DFT results

r2SCAN+rVV10 run on (10-10) surface of ruthenium carrying 1.1 Cl per nm² on the terrace, etch step *RuCl3 + *Cl → RuCl4(g) (the Ru is an adatom, and takes Cl from the terrace), 0.92 nm² surface cell (remark: r2SCAN+rVV10's magnetism here may be an artefact) finished: Ru-Cl separation at the saddle point (bond formed in the reaction) = 3.23 Å, Ru-Cl separation at the saddle point (bond broken in the reaction) = 3.65 Å, ω_imag at the TS, lower bound on its absolute value = 59 1/cm